An Ir dopant on a Si site in 4H-carborundum (Si(h) site, total magnetization 1 μ_B (q = 0) and 2 μ_B (q = -1)) was studied in HISS (remark: such values missed their lab check), where its photoluminescence linewidth at 0 K for recombination of a conduction-band electron with the defect in charge state 0 equals 0.37 eV and its emission FWHM at 0 K for hole capture in charge state -1 equals 0.37 eV.

Within DFT-r2SCAN, interstitial F in Cu (space group Fm-3m) (most stable site, F next to 6 Cu) (remark: rough, from a coarse k-mesh) is found to have a relaxation volume of 15.6 Å³.

Zr on Ge's site in alpha-GeSe (space group Pnma) was studied in r2SCAN+rVV10, where its Bader charge on Zr for defect charge state q = +2 equals 1.93 e and its Bader charge on Zr for defect charge state q = +1 equals 1.73 e.

Within DFT-r2SCAN, cubic Ni₂ZnGe (space group Fm3̄m) (remark: not checked against measurements) is found to have a squared free-carrier (Drude) plasma energy of 48.5 eV².

O interstitial in amorphous Ga₂O₃ (charge 0, as a peroxide ion, with O bonded to Ga at 1.95 Å, Ga at 1.97 Å, and O bonded to Ga at 1.91 Å, Ga at 2.03 Å) was studied in DFT-r2SCAN (remark: a learned potential made the glass), where its r(O–O) equals 1.460 Å, its highest local vibrational mode frequency of the defect (harmonic, frozen host) equals 926 cm⁻¹ and its Bader charge averaged over those O atoms equals -0.70 e.

C₂H₆ on Si-terminated C54-TiSi₂(111) was studied in RPBE//rev-vdW-DF2 (remark: the same calculation in rev-vdW-DF2 missed its lab check), where its energy of adsorption (negative = exothermic) equals 0.11 eV and its formation energy w.r.t. CH₄(g) + H₂(g) equals 0.93 eV.

Within rev-vdW-DF2//r2SCAN+rVV10, the reaction Zr* + F* + HNMe2(g) → Zr(NMe2)* + HF(g) at a top Zr atom (originally bonded to 6 F) on (100) face of β-ZrF₄ (periodic surface cell, 1.54 nm² in area) (remark: not checked against measurements) is found to have an energy of reaction for ligand uptake of 0.64 eV.

an Si atom inserted into amorphous Ti₃₈B₂₅N₃₇ (inserted into the largest voids, then relaxed, average over sites) was studied in RPBE on r2SCAN geometries (remark: not checked against measurements; a learned potential made the glass), where its incorporation energy with respect to bulk Si equals 0.98 eV.

Al(C₅HF₆O₂)(H₂O)₄²⁺ (aq) (octahedral, singlet, ligand bound by 2 carbonyl O; ligand, in any protonation state: hexafluoroacetylacetonate) was studied in B3LYP-D4/C-PCM with 12 explicit outer waters, where its mean bond length from Al to the ligand's carbonyl O equals 1.931 Å, its mean bond length ⟨Al–O_w⟩ equals 1.888 Å, its number of hydrogen bonds donated to outer-sphere water molecules equals 8 and its number of H-bonds accepted by the solute from the outer waters equals 1.

Ir on Si's site in β-Si3N4 (space group P63/m) (in its lowest form at each charge) was studied in DFT-r2SCAN (remark: the supercell may bias an open shell's anisotropy; not checked against measurements), where its algebraically smallest eigenvalue of P_ij, the elastic dipole tensor, in the 0 charge state (positive if the crystal expands) equals 1.0 eV, its P_2 (q = 0), elastic dipole tensor eigenvalue with P_1 ≤ P_2 ≤ P_3 (positive for expansion) equals 10.9 eV and its P_1 in the 0 charge state (elastic dipole principal values ordered P_1 ≥ P_2 ≥ P_3, positive for dilatation of the crystal) equals 19.8 eV.

an adlayer of CH on Mo(111) (1.2 nm² cell) was studied in rev-vdW-DF2 (remark: the surface itself rearranges; at best metastable in rev-vdW-DF2), where its mean energy of formation per adsorbate from CH₄(g) and H₂(g) at 10.0 per nm² equals 0.80 eV, its mean energy of formation per adsorbate from CH₄(g) and H₂(g) at 10.8 per nm² equals 0.91 eV and its mean energy of formation per adsorbate from CH₄(g) and H₂(g) at 11.6 per nm² equals 0.99 eV.

Within HSE06 on r2SCAN+rVV10 geometries, a free-standing (100) slab of polar orthorhombic (Pca21) HfO₂ with 8 cation layers (polar axis along c, in-plane lattice parameters relaxed, areas refer to the as-cut cell, clean surfaces) (remark: this method missed its lab check; the k-mesh can miss a band edge) is found to have an ionization energy from the bulk VBM averaged over both surfaces of 9.03 eV.

Within transition-state theory on r2SCAN+rVV10, the reaction O-[C3H9Si]* + HfCl4 → O-HfCl3* + [C3H9Si]Cl at a full inhibitor layer of (dimethylamino)trimethylsilane (bound by SiMe3(NMe2) + H* → SiC3H9* + C2H7N; 2.5 per nm²) on amorphous Si₂N₂O (1.7 NH₂/nm², 3.4 OH/nm², 3.4 NH/nm²) (1.18 nm² supercell, gas pressure 10 Pa) (remark: not checked against measurements; its edge-sharing tetrahedra may be unusually reactive; one patch of a glass that a learned potential made; the slab has a lower form; with estimated vibrations) is found to have an Arrhenius activation energy for reaction from the adsorbed state (250 °C) of 1.99 eV, a log10 of the frequency factor for reaction of the adsorbed molecule in s⁻¹ at 250 °C of 13.1, a log10 of the forward rate constant from the adsorbed state (s⁻¹) at 250 °C of -6.1, a log10(k_rev/s⁻¹) at 250 °C of 1.9 and a log10 of the reactive uptake coefficient at 250 °C of -19.8.

Within scalar-relativistic r2SCAN, an isolated neutral Pd–Re atom pair (lowest-lying state found, unrestricted orbitals) (remark: spin-contaminated, so the true ground state's may differ) is found to have a net unpaired electron count at an internuclear distance of 0.4 Å of 1 and a net unpaired electron count at an internuclear distance of 1.1 Å of 1.

Within PBE0-D3(BJ)/SMD//B3LYP-D4 with 12 explicit outer waters, the acid dissociation [CrO₂(O₂)(H₂O)] ⇌ [CrO₂(O₂)(OH)]⁻ + H⁺ in water (ligand, in any protonation state: peroxide) (remark: the same calculation in ωB97M-V/SMD missed its lab check; the method's mean absolute error on like measurements is 2.2 log units) is found to have an acid ionization constant (pK_a) at 25 °C of 2.0.

Within r2SCAN+rVV10//rev-vdW-DF2, Ru(cyclo[CCHCHCHCH]) adsorbed on Ru/Si-terminated CsCl-type RuSi(110) (remark: the same calculation in rev-vdW-DF2 missed its lab check) is found to have a formation energy relative to Ru(s), CH₄(g) and H₂(g) of 6.89 eV.